Crystal	Symmetry	Functional	Result
SSe2Ta	Cmcm	r²SCAN+rVV10	Ta 5d orbital occupancy per atom 3.8; Se 4p orbital occupancy per atom 4.2; normalized first moment of the occupied Se 4p projected density of states about EF -2.90 eV; S 3p orbital occupancy per atom 4.4; normalized first moment of the occupied S 3p projected density of states about EF -2.87 eV
GeIr5Ti2	Pbam	r2SCAN	Ge 4p orbital occupancy per atom 3.0; normalized first moment of the occupied Ge 4p projected density of states about EF -5.20 eV
Al13Ba7	P-3m1	r2SCAN	Ba 5p orbital occupancy per atom 5.9; normalized first moment of the occupied Ba 5p projected density of states about EF -13.80 eV; Al 3p orbital occupancy per atom 2.5; normalized first moment of the occupied Al 3p projected density of states about EF -2.25 eV
bismuth trioxide	Pbcn	r2SCAN	Bi 6s orbital occupancy per atom 1.7; centroid of the occupied Bi 6s PDOS (E_VBM = 0) -8.37 eV; Bi 6p orbital occupancy per atom 1.5; centroid of the occupied Bi 6p PDOS (E_VBM = 0) -3.31 eV; O 2p orbital occupancy per atom 5.0; centroid of the occupied O 2p PDOS (E_VBM = 0) -2.41 eV
Ca8Mg2Rh	C2/m	r2SCAN	Rh 4d orbital occupancy per atom 9.1; normalized first moment of the occupied Rh 4d projected density of states about EF -1.89 eV
Ta5Mo	C2/m	r2SCAN	Ta 5d orbital occupancy per atom 4.0; normalized first moment of the occupied Ta 5d projected density of states about EF -1.83 eV; Mo 4d orbital occupancy per atom 5.4; normalized first moment of the occupied Mo 4d projected density of states about EF -1.98 eV
KVO2(SeO4)·H2O	P21/c	r2SCAN	K 3p orbital occupancy per atom 6.0; centroid of the occupied K 3p PDOS (E_VBM = 0) -10.50 eV; V 3d orbital occupancy per atom 2.9; centroid of the occupied V 3d PDOS (E_VBM = 0) -2.59 eV; H 1s orbital occupancy per atom 0.4; centroid of the occupied H 1s PDOS (E_VBM = 0) -6.89 eV
Ca8BiAs5	I-4	r²SCAN+rVV10	As 4p orbital occupancy per atom 4.8; normalized first moment of the occupied As 4p projected density of states about EF -1.33 eV
AsF3GaH2O4Rb	C2/c	r2SCAN	O 2p orbital occupancy per atom 5.0; centroid of the occupied O 2p PDOS (E_VBM = 0) -2.05 eV; F 2p orbital occupancy per atom 5.6; centroid of the occupied F 2p PDOS (E_VBM = 0) -2.03 eV
fcc Kr	Fm-3m	r²SCAN+rVV10	Kr 4p orbital occupancy per atom 6.0; centroid of the occupied Kr 4p PDOS (E_VBM = 0) -0.66 eV
Sc3Zn2In4	C2/m	r2SCAN	Sc 3d orbital occupancy per atom 2.0; normalized first moment of the occupied Sc 3d projected density of states about EF -1.51 eV; Zn 3d orbital occupancy per atom 9.9; normalized first moment of the occupied Zn 3d projected density of states about EF -7.65 eV; In 5s orbital occupancy per atom 1.2; normalized first moment of the occupied In 5s projected density of states about EF -6.28 eV
RbCdFe2Br8	C2/m	r²SCAN+U+rVV10	Rb 4p orbital occupancy per atom 6.0; normalized first moment of the occupied Rb 4p projected density of states about EF -10.24 eV; Cd 4d orbital occupancy per atom 10; normalized first moment of the occupied Cd 4d projected density of states about EF -8.22 eV; Fe 3d orbital occupancy per atom 6.1; normalized first moment of the occupied Fe 3d projected density of states about EF -5.28 eV
Ca3GaN3	P21/c	r2SCAN	Ga 4s orbital occupancy per atom 0.8; centroid of the occupied Ga 4s PDOS (E_VBM = 0) -7.31 eV; Ga 4p orbital occupancy per atom 1.4; centroid of the occupied Ga 4p PDOS (E_VBM = 0) -4.40 eV; N 2p orbital occupancy per atom 4.7; centroid of the occupied N 2p PDOS (E_VBM = 0) -1.27 eV
Al3CuHfRh2Zr2	Amm2	r2SCAN	Hf 5d orbital occupancy per atom 2.9; normalized first moment of the occupied Hf 5d projected density of states about EF -2.71 eV; Zr 4d orbital occupancy per atom 3.0; normalized first moment of the occupied Zr 4d projected density of states about EF -2.53 eV; Rh 4d orbital occupancy per atom 8.3; normalized first moment of the occupied Rh 4d projected density of states about EF -3.10 eV
La4P2Te	R-3m	r²SCAN+rVV10	La 5d orbital occupancy per atom 2.1; La 4f orbital occupancy per atom 0.1; normalized first moment of the occupied La 4f projected density of states about EF -2.07 eV; P 3p orbital occupancy per atom 3.7; normalized first moment of the occupied P 3p projected density of states about EF -2.64 eV; Te 5s orbital occupancy per atom 1.6
Pa9O2N14	P-3	r2SCAN	Pa 6d orbital occupancy per atom 1.9; normalized first moment of the occupied Pa 6d projected density of states about EF -3.06 eV; Pa 5f orbital occupancy per atom 1.6; normalized first moment of the occupied Pa 5f projected density of states about EF -1.38 eV; O 2p orbital occupancy per atom 4.5; normalized first moment of the occupied O 2p projected density of states about EF -4.32 eV
Co3Ni4Rh	C2/m	r2SCAN	Co 3d orbital occupancy per atom 7.7; normalized first moment of the occupied Co 3d projected density of states about EF -2.90 eV; Ni 3d orbital occupancy per atom 8.8; normalized first moment of the occupied Ni 3d projected density of states about EF -2.36 eV; Rh 4d orbital occupancy per atom 8.3; normalized first moment of the occupied Rh 4d projected density of states about EF -3.38 eV
CSi2Ti2Y2	I4/mmm	r2SCAN	Y 4d orbital occupancy per atom 2.1; normalized first moment of the occupied Y 4d projected density of states about EF -2.53 eV; Ti 3d orbital occupancy per atom 2.8; normalized first moment of the occupied Ti 3d projected density of states about EF -2.57 eV; Si 3p orbital occupancy per atom 3.2; normalized first moment of the occupied Si 3p projected density of states about EF -2.58 eV
BrI2In2	P1	r²SCAN+rVV10	In 5s orbital occupancy per atom 1.7; centroid of the occupied In 5s PDOS (E_VBM = 0) -3.20 eV; In 5p orbital occupancy per atom 1.1; I 5p orbital occupancy per atom 5.2; centroid of the occupied I 5p PDOS (E_VBM = 0) -2.18 eV; Br 4p orbital occupancy per atom 5.3
RbNa2GaP2	Ibam	r²SCAN+rVV10	Rb 4p orbital occupancy per atom 6.0; centroid of the occupied Rb 4p PDOS (E_VBM = 0) -12.32 eV; Ga 4s orbital occupancy per atom 1.0; centroid of the occupied Ga 4s PDOS (E_VBM = 0) -6.78 eV; Ga 4p orbital occupancy per atom 2.0; P 3p orbital occupancy per atom 4.3
Y6IrAs2	P-62m	r²SCAN+rVV10	Y 4d orbital occupancy per atom 2.1; normalized first moment of the occupied Y 4d projected density of states about EF -2.09 eV; Ir 5d orbital occupancy per atom 8.0; normalized first moment of the occupied Ir 5d projected density of states about EF -2.86 eV; As 4s orbital occupancy per atom 1.5; normalized first moment of the occupied As 4s projected density of states about EF -11.30 eV
Ni2Si3Ti3	Cmcm	r2SCAN	Ti 3d orbital occupancy per atom 3.0; normalized first moment of the occupied Ti 3d projected density of states about EF -1.83 eV; Ni 3d orbital occupancy per atom 8.9; normalized first moment of the occupied Ni 3d projected density of states about EF -2.70 eV; Si 3p orbital occupancy per atom 3.2; normalized first moment of the occupied Si 3p projected density of states about EF -3.77 eV
Li6PbI8	Fm-3m	r²SCAN+rVV10	Pb 6s orbital occupancy per atom 2.0; centroid of the occupied Pb 6s PDOS (E_VBM = 0) -6.71 eV; Pb 6p orbital occupancy per atom 1.7; I 5p orbital occupancy per atom 5.6; centroid of the occupied I 5p PDOS (E_VBM = 0) -1.86 eV
BaBr8Ga2	P2/c	r²SCAN+rVV10	Ba 5p orbital occupancy per atom 6.0; centroid of the occupied Ba 5p PDOS (E_VBM = 0) -11.37 eV; Ga 4s orbital occupancy per atom 0.9; centroid of the occupied Ga 4s PDOS (E_VBM = 0) -6.99 eV; Ga 4p orbital occupancy per atom 1.6; Br 4p orbital occupancy per atom 5.4